Computed values

| Formula | Space group | Case | Method | Remark | Result |
|---|---|---|---|---|---|
| trigonal C1 F2 Sc2 | #164 | - | rVV10 | - | polycrystalline shear modulus in the Voigt-Reuss-Hill approximation 59.00 GPa; VRH Young's modulus 142.5 GPa; elastic stiffness coefficient c11 255.4 GPa; elastic stiffness coefficient c12 73.14 GPa; elastic stiffness coefficient c13 56.82 GPa |
| rhombohedral Au1 Ba2 Cl1 O2 | #166 | +2% (11-20) biaxial strain, out-of-plane dimension fixed | HSE | - | computed band gap 3.59 eV |
| Co2Al2SnSi | Imma | - | GAM | - | magnetization M 0.15 μB/atom |
| TiAuIn2 | P4/mmm | -1.2% uniaxial strain along [001] | GGA-PBEsol | - | mean atomic volume 18.6 Å³/atom |
| Sn2Si3C4Ge | R3m | at 1.5 GPa | GGA-PBEsol | - | DOS within ~0.2 eV of E_F 0.128 states/eV per atom |
| Ca2Co3Au | R-3m | - | PET-OMat-S (machine-learned potential) | - | polycrystalline shear modulus in the Voigt-Reuss-Hill approximation 38.63 GPa; VRH Young's modulus 100.4 GPa; elastic stiffness coefficient c11 143.0 GPa; elastic stiffness coefficient c12 71.28 GPa; elastic stiffness coefficient c13 49.44 GPa; elastic stiffness coefficient c33 129.2 GPa |
| tetragonal Au1 Cu2 In2 Pd1 Zr2 | #115 | - | r²SCAN | - | formation energy -0.48 eV/atom |
| orthorhombic B4 Mo3 | #71 | - | PET-OMat-S (machine-learned potential) | - | incompressibility 294 GPa |
| tetragonal Hf1 Mg1 Zn1 | #107 | - | GGA-PBEsol | - | formation energy -0.07 eV/atom |
| monoclinic Pb1 Se1 Sn1 Te1 | #10 | - | r²SCAN | - | computed band gap 0.00 eV |
| trigonal N1 Ti1 V1 | #156 | - | HSE | - | formation energy -1.24 eV/atom |
| AgCuCdSnSeS3 | P1 | -1.5% biaxial strain in the (010) plane | LDA | doubtful: the gap is so narrow that the bands may be crossed or inverted | computed lowest direct bandgap 0.093 eV |
| MoRuAu | I4mm | - | HSE | doubtful: the cell is unstable against strain in DFT | elastic stiffness coefficient c11 229.8 GPa; elastic stiffness coefficient c12 344.5 GPa; elastic stiffness coefficient c13 181.1 GPa; elastic stiffness coefficient c33 285.2 GPa; elastic stiffness coefficient c44 104.3 GPa |
| trigonal Al3 Ga3 P2 Sb4 | #156 | - | GGA-PBEsol | - | incompressibility 58 GPa |
| tetragonal In5 N6 Sc1 | #115 | - | TASK | - | electron effective mass m* 0.13 m_e |
| hexagonal Ag1 Li1 P2 Sr2 | #187 | - | BEEF-vdW | - | elastic stiffness coefficient c33 70.58 GPa; elastic stiffness coefficient c44 31.56 GPa; polycrystalline Poisson's ratio ν (Hill average) 0.213; speed of sound (longitudinal, polycrystalline) 4.714 km s⁻¹; transverse wave speed c_T in a polycrystalline solid 2.846 km s⁻¹; Debye temperature Θ_D from the average sound velocity 327.9 K |
| rhombohedral Mo1 O12 Y6 | #148 | - | r²SCAN | - | ε_s 27.6 |
| trigonal Li6 O1 Te2 | #164 | - | mBJ | - | computed lowest direct bandgap 2.782 eV |
| MoSi2-type Ti2Pd | I4/mmm | -3% biaxial strain in the (100) plane | r²SCAN | - | DOS within ~0.2 eV of E_F 0.633 states/eV per atom; mean magnitude of the group velocity on the Fermi surface 4.133 10⁵ m/s; E(ε) − E(0) 21.77 meV per atom; average in-plane stress (σ_xx + σ_yy)/2 (tensile > 0) -7.332 GPa |
| tetragonal Al4 As2 P1 Sb1 | #115 | - | GGA-PBEsol | - | formation energy -0.36 eV/atom |
| ScCoZn | Imma | - | r²SCAN | - | incompressibility 129 GPa |
| KAgSe | P63/mmc | - | LDA | - | computed band gap 0.00 eV |
| tetragonal Hf1 V1 W1 | #129 | - | r²SCAN | - | DOS within ~0.2 eV of E_F 1.153 states/eV per atom; Drude ħω_p (rms average over x, y and z) 4.971 eV; unscreened plasma energy in the basal plane 5.590 eV; c-axis unscreened plasma energy 3.411 eV; direction-averaged resistivity scaling figure of merit (ρ_0λ) 8.037 10⁻¹⁶ Ω m²; ab-plane ρ × λ 6.242 10⁻¹⁶ Ω m² |
| cubic Al3 In1 Se4 | #221 | - | HSE | - | mean atomic volume 21.4 Å³/atom |